Computed values

Task: estimate the PET-OMat-S (machine-learned potential) result for NdRu₂AsP in No. 107.
Answer: formation energy -0.87 eV per atom

Task: estimate the rVV10 result for TaCo4Ge6 in I-42m (remark: doubtful: it includes the strain energy of another functional's geometry).
Answer: formation energy -0.03 eV per atom

Task: estimate the WC result for ZrTiNi₂Si₂ in No. 115 (remark: doubtful: it includes the strain energy of another functional's geometry).
Answer: formation energy -0.81 eV per atom

Task: estimate the AM05 result for MgCoCuZn in No. 47 (remark: doubtful: it includes the strain energy of another functional's geometry).
Answer: formation energy 0.02 eV per atom

Q: What does PBEsol give for Nb₂S₅ in No. 51?
A: The formation energy is -0.60 eV per atom.

Task: estimate the PBEsol result for NaSnF₂Br in No. 11.
Answer: formation energy -2.06 eV per atom

Task: estimate the HSE06 result for BaSrAl₄S₄Se₄ in No. 21.
Answer: formation energy -1.55 eV per atom

Task: estimate the r2SCAN result for PbHfN₂ in No. 129.
Answer: formation energy -0.94 eV per atom